Simulation summary

ωB97X-D3(BJ) gives gaseous Fe(C2Me2)(CO)4⁻ (doublet, in loosely held pieces, anion of: (2-butyne)tetracarbonyliron) a Hirshfeld charge on the Fe atom of -0.15 e and a Hirshfeld spin population on the Fe atom of 0.82.